According to GGA-PBEsol, a neutral Ta-site vacancy in TaLaCa₂N₄ [Pmn2₁, No. 31] (32 atoms per supercell) has a net spin moment of the cell of 4.98 μB and a largest spin moment on one atom of 0.815 μB. According to PBEsol+SOC, a neutral Se-site vacancy (next to 1 Hf and 2 Zr) in a sheet of ZrHf₂S₄Se₂ (27 atoms per supercell) (remark: doubtful: the moment doesn't fit the electron count, so bands are partly filled on this k-mesh) has a net spin moment of the cell of 1.5 μB, a largest spin moment on one atom of 0.296 μB and a largest orbital moment on one atom, in size of 0.011 μB. According to vdW-DF2, Ti on the Sc site in scandium vanadate (ScVO₄) [C2/c, No. 15] (site fraction 1/4) has a net spin moment of the cell of 0.959 μB and a largest spin moment on one atom of 0.781 μB. According to B3LYP, C substituting for N (site 1 of 3) in YSc4N5 [R-3m] (1 in 15) (remark: doubtful) has a net spin moment of the cell of 0.333 μB and a largest spin moment on one atom of 0.132 μB. According to BLYP, In on the Si site in langasite-type Sr₃Fe₃Si₂NbO₁₄ (site fraction 1/6) (remark: not the ground state) has a net spin moment of the cell of 44 μB and a largest spin moment on one atom of 3.869 μB. At the DFT-LDA level, Pb on the Ag site in a sheet of HfAg₂Cl₆ (site fraction 1/8) (remark: doubtful) shows a net spin moment of the cell of 0.468 μB and a largest spin moment on one atom of 0.069 μB. At the GGA-PBEsol level, In on the Sr site (site 2 of 2) in alpha-strontium metasilicate [C2/c, No. 15] (site fraction 1/6) shows a net spin moment of the cell of 1 μB and a largest spin moment on one atom of 0.237 μB. At the HSE level, Re substituting for Pb in galena (PbS) [Fm-3m] (1 in 16) (remark: doubtful) shows a net spin moment of the cell of 4.98 μB. At the GGA-PBEsol level, a neutral Hg-site vacancy (site 3 of 3) in Zn₅Hg₃S₇Se [P3m1, No. 156] (48 atoms per supercell) (remark: doubtful: the moment doesn't fit the electron count, so bands are partly filled on this k-mesh) shows a net spin moment of the cell of 0.550 μB and a largest spin moment on one atom of 0.084 μB. At the DFT-LDA level, a neutral Pd self-interstitial in PdSrF₆ [R-3, No. 148] (32 atoms per supercell) shows a net spin moment of the cell of 0.000 μB and a largest spin moment on one atom of 0.638 μB. According to rVV10, In on the Ge site in SnGe₄SiN₈ [I-4, No. 82] (site fraction 1/8) has a net spin moment of the cell of 0.998 μB and a largest spin moment on one atom of 0.301 μB. According to GGA-PBEsol, As substituting for Cu in Cu2O [Pn-3m] (1 in 16) (remark: doubtful: the moment doesn't fit the electron count, so bands are partly filled on this k-mesh) has a net spin moment of the cell of 0.964 μB and a largest spin moment on one atom of 0.143 μB. According to r²SCAN, a neutral K vacancy in KTaN2 [I-42d] (32-atom cell) (remark: doubtful: the moment doesn't fit the electron count, so bands are partly filled on this k-mesh) has a net spin moment of the cell of 0.852 μB and a largest spin moment on one atom of 0.060 μB. According to TM, Ir substituting for Co in Rb2RhCo2S4 [Fmmm] (1 in 8) has a net spin moment of the cell of 12 μB and a largest spin moment on one atom of 1.188 μB. According to PBEsol+U, Cd on the Mn site in orthorhombic perovskite potassium manganese fluoride [Pnma, No. 62] (site fraction 1/8) (remark: not the ground state) has a net spin moment of the cell of 35 μB and a largest spin moment on one atom of 4.678 μB. According to r²SCAN, a neutral As self-interstitial in Ga₉NAs₈ [P31m, No. 157] (36 atoms per supercell) has a net spin moment of the cell of 1 μB and a largest spin moment on one atom of 0.159 μB. According to GGA-PBEsol, a neutral Mo-site vacancy in calcium molybdate (CaMoO₄) [I4₁/amd, No. 141] (48 atoms per supercell) has a net spin moment of the cell of 6 μB and a largest spin moment on one atom of 1.364 μB. According to GGA-PBEsol, a neutral Cd-site vacancy (6-fold site) in ZnCdSiO₄ [Cm, No. 8] (28 atoms per supercell) (remark: doubtful: the moment doesn't fit the electron count, so bands are partly filled on this k-mesh) has a net spin moment of the cell of 1.124 μB and a largest spin moment on one atom of 0.229 μB. According to r²SCAN, W on the Hf site in tetragonal hafnium oxide (site fraction 1/16) has a net spin moment of the cell of 2 μB. At the AM05 level, Au on the Mg site in Zn₃MgSSe₃ [Cm, No. 8] (site fraction 1/4) (remark: doubtful) shows a net spin moment of the cell of 0.331 μB and a largest spin moment on one atom of 0.095 μB. According to GGA-PBEsol, a neutral I-site vacancy (site 2 of 2) in TlScK₂I₆ [R3, No. 146] (30 atoms per supercell) has a net spin moment of the cell of 1 μB and a largest spin moment on one atom of 0.341 μB. At the r2SCAN+D3(BJ) level, Cu on the Cd site in CdFr₂Te₂ [Ibam, No. 72] (site fraction 1/6) shows a net spin moment of the cell of 1 μB and a largest spin moment on one atom of 0.279 μB. According to mBJ, Pd substituting for Si (site 6 of 8) in 24R-SiC [R3m] (12.5% Pd) (remark: doubtful: the moment doesn't fit the electron count, so bands are partly filled on this k-mesh) has a net spin moment of the cell of 0.520 μB and a largest spin moment on one atom of 0.185 μB. According to HLE17, a neutral Ge vacancy (6-fold site) in ZrTiGe2O8 [Cm] (36-atom cell) (remark: doubtful) has a net spin moment of the cell of 2 μB and a largest spin moment on one atom of 0.816 μB.